Calculated properties

beta-N4Sn3; DFT-PBE (remark: doubtful: the gap is so narrow that the bands may be inverted); average electron effective mass: 0.09 mₑ